Calculated properties

Task: estimate the GGA-PBE result for β-quartz silicon(IV) oxide.
Answer: energy difference ΔE with respect to the P3221 phase 2.23 meV per atom

Q: What does GGA-PBEsol give for rutile SnO2 [P42/mnm]?
A: The energy difference ΔE with respect to the P3221 phase is -395.4 meV per atom.

Q: What does GGA-PBE give for Te [C2/m] (remark: doubtful: it includes the strain energy of another functional's geometry)?
A: The energy difference ΔE with respect to the P3221 phase is 36.70 meV per atom.

Q: What does SevenNet-0 (machine-learned potential) give for AlPO4 [P21]?
A: The energy difference ΔE with respect to the P3221 phase is -5.78 meV per atom.

Q: What does PBE+D3(BJ) give for cinnabar-type mercury(II) telluride (remark: doubtful: it includes the strain energy of another functional's geometry)?
A: The energy difference ΔE with respect to the P3221 phase is -0.49 meV per atom.

Q: What does WC give for argutite (germanium(IV) oxide)?
A: The energy difference ΔE with respect to the P3221 phase is -116.8 meV per atom.

Task: estimate the PET-OMat-S (machine-learned potential) result for S (elemental sulfur) [No. 55] (remark: doubtful: it includes the strain energy of another functional's geometry).
Answer: energy difference ΔE with respect to the P3221 phase 301.3 meV per atom

Q: What does r2SCAN+D3(BJ) give for Se (elemental selenium) [No. 12] (remark: doubtful: it includes the strain energy of another functional's geometry)?
A: The energy difference ΔE with respect to the P3221 phase is 173.1 meV per atom.